Calculated properties

chalcopyrite copper aluminum diselenide, temperature: 600, bands: hse06, carriers: holes, doping: 19
functional: r2SCAN's bands fitted to HSE06's (without spin-orbit coupling)
input band gap at the HSE06 level: 2.28 eV

Bi2SeS2 [Pnma], temperature: 600, bands: hse06, carriers: electrons, doping: 19
functional: r2SCAN's bands fitted to HSE06's (without spin-orbit coupling)
input band gap at the HSE06 level: 1.64 eV

ordered In0.5Ga0.5As0.5P0.5 [R3m], temperature: 600, bands: hse06, carriers: holes, doping: 19
functional: r2SCAN's bands fitted to HSE06's (without spin-orbit coupling)
input band gap at the HSE06 level: 0.84 eV

LiKO [Cmce], temperature: 300, bands: hse06, carriers: electrons, doping: 19
functional: r2SCAN's bands fitted to HSE06's (without spin-orbit coupling)
input band gap at the HSE06 level: 4.13 eV

BiRhSe [P213], temperature: 600, bands: hse06, carriers: holes, doping: 19
functional: r2SCAN's bands fitted to HSE06's (without spin-orbit coupling)
input band gap at the HSE06 level: 0.69 eV

SbSiTe3 [R-3], temperature: 300, bands: hse06, carriers: electrons, doping: 19
functional: r2SCAN's bands fitted to HSE06's (without spin-orbit coupling)
input band gap at the HSE06 level: 0.92 eV

BiGeTe3 [P-31m], temperature: 600, bands: hse06, carriers: electrons, doping: 19
functional: r2SCAN's bands fitted to HSE06's (without spin-orbit coupling)
input band gap at the HSE06 level: 0.75 eV

Ga2BiS4 [P4/nnc], temperature: 600, bands: hse06, carriers: electrons, doping: 19
functional: r2SCAN's bands fitted to HSE06's (without spin-orbit coupling)
input band gap at the HSE06 level: 3.27 eV